Simulation summary

Compound & Space group & System & Functional & Result \\
\hline
Rb2ZrCl2I4 & C2/m & +1% biaxial strain in the (001) plane & PBEsol & strain energy per atom 0.636 meV/atom; average of the two in-plane principal stresses (tension taken as positive) 0.268 GPa \\
Sc4PSe3 & #221 & -2% equibiaxial strain in (111) & WC & strain energy per atom 7.175 meV/atom; average of the two in-plane principal stresses (tension taken as positive) -2.916 GPa \\
In2C3N6 & #12 & +1.5% uniaxial strain parallel to [100] & r2SCAN & strain energy per atom 0.458 meV/atom; σ (uniaxial, tension positive) 0.880 GPa \\
K2AgSbO4 & #82 & +2% equibiaxial strain in (001) & LDA & strain energy per atom 4.098 meV/atom; average of the two in-plane principal stresses (tension taken as positive) 1.924 GPa \\
Ga2S2Te & #9 & under uniaxial strain of +3% in the [100] direction, other dimensions fixed & PBEsol & strain energy per atom 3.584 meV/atom; σ (uniaxial, tension positive) 1.425 GPa \\
Mg2GeO4 & Fd-3m & +3% uniaxial strain along [001] & r2SCAN & strain energy per atom 6.199 meV/atom; σ (uniaxial, tension positive) 6.577 GPa \\
NaCl-type GaN & - & -3% equibiaxial strain in (111) & PET-OMat-S+D3(BJ) (machine-learned potential) & strain energy per atom 30.38 meV/atom; average of the two in-plane principal stresses (tension taken as positive) -17.97 GPa \\
InGaAlP3 & #156 & (0001) in-plane biaxial strain of +1.5%, no out-of-plane cell relaxation & PBEsol & strain energy per atom 5.448 meV/atom; average of the two in-plane principal stresses (tension taken as positive) 2.650 GPa \\
Ba2SrAs2 & #164 & +1.5% equibiaxial strain in (0001) & r2SCAN & strain energy per atom 3.000 meV/atom; average of the two in-plane principal stresses (tension taken as positive) 0.887 GPa \\
In3Ga4P6As & R3m & -3% biaxial strain in the (0001) plane & GFN1-xTB (tight binding) & strain energy per atom 19.08 meV/atom; average of the two in-plane principal stresses (tension taken as positive) -4.443 GPa \\
tetragonal HfO2 & - & -1% uniaxial strain parallel to [110] & r2SCAN & strain energy per atom 1.607 meV/atom; σ (uniaxial, tension positive) -4.637 GPa \\
Sr2TeI2 & P-3m1 & -1% biaxial strain in the (0001) plane & r2SCAN+rVV10 & strain energy per atom 1.057 meV/atom; average of the two in-plane principal stresses (tension taken as positive) -0.379 GPa \\
Cd4SSeTe2 & #160 & (0001) in-plane biaxial strain of +1%, no out-of-plane cell relaxation & r2SCAN & strain energy per atom 1.995 meV/atom; average of the two in-plane principal stresses (tension taken as positive) 1.009 GPa \\
MgZnSSe & #115 & +1% equibiaxial strain in (001) & PET-OMAD-S (machine-learned potential) & strain energy per atom 0.860 meV/atom; average of the two in-plane principal stresses (tension taken as positive) 0.605 GPa \\
Sn3Ge8Pb & P3m1 & -1.5% biaxial strain in the (11-20) plane & rVV10 & strain energy per atom 3.483 meV/atom; average of the two in-plane principal stresses (tension taken as positive) -1.233 GPa \\
InGa3Te2Se2 & R3m & +1% biaxial strain in the (0001) plane, other dimensions held & rVV10 & strain energy per atom 1.554 meV/atom; average of the two in-plane principal stresses (tension taken as positive) 0.819 GPa \\